First-principles data

According to r2SCAN on r2SCAN+rVV10 geometries, a C atom (bonded to H, N and C; one of 2 alike) of intact adsorbed pyridine on hydroxylated monoclinic HfO2(-111) slab carrying 2.3 terminal OH groups, 2.3 bridging OH groups and 2.3 H2O molecules per square nanometer of surface (coverage 0.76 × 10¹⁴ cm⁻²) has a C Bader charge (ground state) of 0.53 e, a net Bader charge of the core-ionized carbon atom, core-hole charge included of -0.71 e, an increase in the adsorbate's Bader electron population with the core hole (an overestimate of the charge transfer) of 0.15 and a max–min spread in initial-state C 1s chemical shifts among like atoms of 0.09 eV.
According to r2SCAN on r2SCAN+rVV10 geometries, a C atom (bonded to 3 H and C; one of 6 alike) of intact adsorbed SiH2(NHtBu)2 on dehydrated a-SiO2 (strained, exposed Si sites, 1.4 free OH nm⁻²) (coverage 0.69 × 10¹⁴ cm⁻²) (remark: one small patch, and a learned potential made the glass; the surface is metastable, as it has a lower form) has a C Bader charge (ground state) of 0.00 e, a net Bader charge of the core-ionized carbon atom, core-hole charge included of -1.12 e, an increase in the adsorbate's Bader electron population with the core hole (an overestimate of the charge transfer) of 0.08 and a max–min spread in initial-state C 1s chemical shifts among like atoms of 0.71 eV.
At the r2SCAN on r2SCAN+rVV10 geometries level, a C atom (in a molecule with no bond to the surface; bonded to 3 H and C) of intact adsorbed Pt(MeCp)Me3 on hydroxylated (0001) surface of α-Al2O3 with a bridging OH density of 15.3 nm⁻² (coverage 0.73 × 10¹⁴ cm⁻²) shows a C Bader charge (ground state) of 0.05 e, a net Bader charge of the core-ionized carbon atom, core-hole charge included of -1.13 e and an increase in the adsorbate's Bader electron population with the core hole (an overestimate of the charge transfer) of 0.05.